Q: What does rev-vdW-DF2 give for W_Si in TiSi(210) (Si/Ti-terminated, site depth 5.0 Å) (axes b < c < a)?
A: The height of W above the clean surface's top atoms is -4.74 Å, the displacement of W from the lattice site is 0.37 Å, the distance from W to the nearest Ti is 2.54 Å, the distance from W to the nearest Si is 2.54 Å, the Bader charge of W is -0.94 e and the largest displacement of a host atom is 0.33 Å.